monoclinic CoFe3O6 (Pc, no. 7)
functional: r2SCAN+U
net spin moment: 0.0 Bohr magnetons per atom

cubic perovskite O3SnSr
functional: HSE06
net spin moment: 0.0 Bohr magnetons per atom

Ga4SnTeSe4 (R3m)
functional: r2SCAN+rVV10
net spin moment: 0.0 Bohr magnetons per atom

CaRu2Os2B4 (P-4m2)
functional: PBE
net spin moment: 0.0 Bohr magnetons per atom

triclinic CuLa2O6Ti (P-1, no. 2)
functional: r2SCAN
net spin moment: 0.0 Bohr magnetons per atom

trigonal O3Sb2 (P3, no. 143)
functional: PBE
net spin moment: 0.0 Bohr magnetons per atom

hexagonal FMnNa2O3Sc (P63mc, no. 186)
functional: r2SCAN+U
net spin moment: 0.0 Bohr magnetons per atom

monoclinic INZr (P21/c, no. 14)
functional: r2SCAN+rVV10
net spin moment: 0.0 Bohr magnetons per atom